First-principles data

We ran HSE on Ga2NiY [R-3m] (fixed YNiSi2 cell) and found that its calculated band gap is 0.0 eV.
When SnHf2STeSe4 [P1] is calculated with N12-SX, the calculated band gap is 0.0 eV.
We ran GW (G₀W₀@r2SCAN) on SrCaMo2O8 [I-4] and found that its calculated band gap is 5.7 eV.
When Sr2GeO4 [Ama2] (biaxial ε∥ = -2%, (010) plane) is calculated with r²SCAN, the calculated band gap is 3.9 eV.
When Al2SrS4 [I422] is calculated with TASK, the calculated band gap is 5.5 eV.
When ZnGeO3 [Amm2] is calculated with LDA, the calculated band gap is 1.5 eV.
We ran HISS on NaLi3B2F10 [C2/m] (+1% biaxial strain in the (001) plane, other dimensions held) and found that its calculated band gap is 10.8 eV.
We ran SOGGA on SrTiF6 [R-3m] (-2.25% biaxial strain in the (0001) plane) and found that its calculated band gap is 4.3 eV.
When EuGe2-type BaSi2 (biaxial ε∥ = +1.5%, (0001) plane) is calculated with HSEsol, the calculated band gap is 0.0 eV. As measured, unstrained BaSi2 (Pnma) has a band gap of 1.3 eV.
We ran HSE on TiBaF6 [R-3m] and found that its calculated band gap is 6.7 eV.
When Al2ZnCuAu2Sc2 [P-4m2] is calculated with HSE12, the calculated band gap is 0.0 eV.
When AuZr4Hf [P4/mmm] is calculated with HSE, the calculated band gap is 0.0 eV.